crystal; case; functional; remark; ²⁵Mg quadrupolar coupling constant CQ [MHz]; N↑ − N↓ in the atom's Voronoi cell [electrons]
magnesium monoxide; magnesium-site boron adjacent to a magnesium vacancy defect (BMg–VMg), charge 0, spin 1/2, about Cs symmetry, nucleus: Mg with 6 O at 2.00 to 2.23 Å, 2.23 Å from the atom with the most spin; PBEsol on HSE06 geometries; HSE06, which gave the structure, may spread the hole too far; 2.25; 0.005